First-principles data

We ran r2SCAN meta-GGA on In$_{4}$GaAs$_{4}$Sb (space group R3m, #160) and found that its lowest zone-centre optic mode frequency (negative when imaginary) is 28.99 cm⁻¹. When LaPd$_{2}$SbAs (space group Cmcm, #63) (in the LaMn$_{2}$SbAs lattice) is calculated with PET-OMat-S (machine-learned potential) (remark: doubtful: it relaxed to a cell whose proportions differ from the given one's by over 8%), the lowest zone-centre optic mode frequency (negative when imaginary) is 19.08 cm⁻¹. We ran PET-OMAD-S (machine-learned potential) on Ta$_{2}$SiGe (space group P2/m, #10) and found that its lowest zone-centre optic mode frequency (negative when imaginary) is -82.83 cm⁻¹. When dehydroxylated pyrophyllite (Al$_{2}$Si$_{4}$O$_{11}$) (space group P$\bar{1}$, #2) is calculated with rVV10, the lowest zone-centre optic mode frequency (negative when imaginary) is 72.26 cm⁻¹. We ran vdW-DF2 on Sc$_{2}$Te$_{2}$S (space group R$\bar{3}$m, #166) and found that its lowest zone-centre optic mode frequency (negative when imaginary) is 45.01 cm⁻¹. We ran PET-OMat-S (machine-learned potential) on CrHfWN3 (space group P3m1) and found that its lowest zone-centre optic mode frequency (negative when imaginary) is 64.42 cm⁻¹. When K2PbHfTe4 (space group P2/m) (at 2 GPa) is calculated with BEEF-vdW, the lowest zone-centre optic mode frequency (negative when imaginary) is 33.84 cm⁻¹. We ran HSE06 hybrid DFT on Zn2Cd3SSe4 (space group Imm2) (+0.75% biaxial strain in the (001) plane) and found that its lowest zone-centre optic mode frequency (negative when imaginary) is 40.76 cm⁻¹. When CsKH$_{2}$ (space group R3m, #160) is calculated with MACE-MPA-0 (machine-learned potential), the lowest zone-centre optic mode frequency (negative when imaginary) is 57.80 cm⁻¹. When CdAl4P4Te (space group R3m) is calculated with SevenNet-0 (machine-learned potential), the lowest zone-centre optic mode frequency (negative when imaginary) is 30.64 cm⁻¹. When CdHgZnS3 (space group Pmm2) is calculated with DFT (PBEsol), the lowest zone-centre optic mode frequency (negative when imaginary) is 26.13 cm⁻¹. Experimentally, TiCoSb (half-Heusler, F-43m) has a thermal conductivity of 25 W/(m K) (323 K, undoped). Experimentally, unstrained TiCoSb (half-Heusler, F-43m) has a thermal conductivity of 24 W/(m K) (298 K) and a thermal conductivity of 8.07 W/(m K) (300 K, lattice part, electronic part subtracted by Wiedemann-Franz law). When half-Heusler TiCoSb (+0.75% (001) biaxial strain) is calculated with DFT (PBEsol), the lowest zone-centre optic mode frequency (negative when imaginary) is 230.7 cm⁻¹, the mean phonon thermal conductivity κ$_{ph}$ at a temperature of 300 K is 23.00 W/m-K, the phonon thermal conductivity perpendicular to the c-axis at 300 K is 22.78 W/m-K, the lattice thermal conductivity κ$_{L}$ along c at 300 K is 23.42 W/m-K and the direction-averaged lattice contribution to the thermal conductivity at 300 K with every element isotopically pure is 23.54 W/m-K. We ran HSE12 on Zr2Ru (space group P-3m1) and found that its lowest zone-centre optic mode frequency (negative when imaginary) is 82.04 cm⁻¹. We ran PET-MAD-S 1.6 (machine-learned potential) on CdZn$_{3}$TeSe$_{3}$ (space group Pm, #6) and found that its lowest zone-centre optic mode frequency (negative when imaginary) is 47.23 cm⁻¹. We ran SevenNet-0 (machine-learned potential) on CoSnSi (space group P2$_{1}$/m, #11) and found that its lowest zone-centre optic mode frequency (negative when imaginary) is 69.31 cm⁻¹. We ran r2SCAN meta-GGA on Hg$_{4}$SeTe$_{3}$ (space group I$\bar{4}$2m, #121) (in the Cd$_{4}$SeTe$_{3}$ lattice) and found that its lowest zone-centre optic mode frequency (negative when imaginary) is 12.15 cm⁻¹. When Mg$_{2}$CdZnSe$_{4}$ (space group Cm, #8) (+0.8% (001) biaxial strain) is calculated with DFT (PBEsol), the lowest zone-centre optic mode frequency (negative when imaginary) is 42.93 cm⁻¹, the ε$_{∞}$ (isotropic average) is 5.948 and the long-wavelength index of refraction (isotropic average) is 2.439. When Mo2AlC (space group R-3m) (on the lattice of Ti2AlC) is calculated with PET-OMat-S (machine-learned potential), the lowest zone-centre optic mode frequency (negative when imaginary) is 133.5 cm⁻¹. When WGe$_{2}$ (space group I4/mmm, #139) (+0.5% uniaxial deformation along [110]) is calculated with r2SCAN meta-GGA, the lowest zone-centre optic mode frequency (negative when imaginary) is 162.7 cm⁻¹. We ran N12 on Ni$_{2}$PdGe (space group P4/mmm, #123) and found that its lowest zone-centre optic mode frequency (negative when imaginary) is 90.50 cm⁻¹. When Sr$_{6}$ZrO$_{8}$ (space group Fm$\bar{3}$m, #225) (+4.5% uniaxial deformation along [111]) is calculated with DFT (PBEsol), the lowest zone-centre optic mode frequency (negative when imaginary) is 55.51 cm⁻¹, the ε$_{∞}$ (isotropic average) is 3.684, the long-wavelength index of refraction (isotropic average) is 1.919 and the birefringence Δn (n$_{e}$ − n$_{o}$) is 0.023. We ran HISS on Sr$_{2}$AuAg (space group P4/mmm, #123) and found that its lowest zone-centre optic mode frequency (negative when imaginary) is 52.25 cm⁻¹. When Mo3WN4 (space group P-6m2) (-1.6% uniaxial strain along [11-20]) is calculated with DFT (PBEsol), the lowest zone-centre optic mode frequency (negative when imaginary) is 118.4 cm⁻¹. We ran MACE-MPA-0+D3(BJ) (machine-learned potential) on Ca$_{2}$Sc$_{2}$O$_{5}$ (space group P4/mmm, #123) and found that its lowest zone-centre optic mode frequency (negative when imaginary) is -131.3 cm⁻¹. We ran HSE06+D3(BJ) on Nb$_{2}$CSe$_{2}$ (space group R$\bar{3}$m, #166) and found that its lowest zone-centre optic mode frequency (negative when imaginary) is 118.7 cm⁻¹. We ran DFT (PBEsol) on OsPdSb (space group F$\bar{4}$3m, #216) and found that its lowest zone-centre optic mode frequency (negative when imaginary) is 168.7 cm⁻¹. We ran HSE06 hybrid DFT on BaCaNb$_{2}$O$_{6}$ (space group Fm$\bar{3}$m, #225) (pressure: 7.5 GPa) and found that its lowest zone-centre optic mode frequency (negative when imaginary) is -109.0 cm⁻¹. When Ti$_{3}$Rh$_{2}$Pt (space group P4/mmm, #123) is calculated with DFT (PBEsol), the lowest zone-centre optic mode frequency (negative when imaginary) is 66.06 cm⁻¹. When Nb$_{2}$Ni (space group I4/mcm, #140) (+2.4% (100) biaxial strain) is calculated with DFT (PBEsol), the lowest zone-centre optic mode frequency (negative when imaginary) is 108.6 cm⁻¹. When Co$_{4}$HfNbSi$_{4}$ (space group Cmmm, #65) (+1.6% uniaxial deformation along [100]) is calculated with DFT (PBEsol), the lowest zone-centre optic mode frequency (negative when imaginary) is 114.7 cm⁻¹. We ran DFT (PBEsol) on Pb$_{2}$CdSSe$_{2}$ (space group Imm2, #44) and found that its lowest zone-centre optic mode frequency (negative when imaginary) is 15.78 cm⁻¹. We ran r2SCAN meta-GGA on LaCo$_{2}$Al$_{2}$B (space group P4/mmm, #123) and found that its lowest zone-centre optic mode frequency (negative when imaginary) is 115.4 cm⁻¹.